Calculated properties

Formula; Case; Functional; Remark; E_ads (negative if bound) [eV]
Zn(C2H5)2* on Ru(0001) at an acac precoverage of 2.5 nm⁻²; 1.59 nm² cell, acac: acetylacetonate; optB88-vdW//rev-vdW-DF2; "the same calculation in rev-vdW-DF2 missed its lab check on clean surfaces; an adsorbed state may be short-lived; only a state on top of the layer, and a chemisorbed one may have been missed"; -0.79
H2O on Mo(321) in the presence of preadsorbed Cp (2.4 × 10¹⁴ cm⁻²); supercell area of 1.67 nm²; optB88-vdW//rev-vdW-DF2; "the same calculation in rev-vdW-DF2 missed its lab check on clean surfaces; the layer has a lower arrangement that the search missed"; -0.61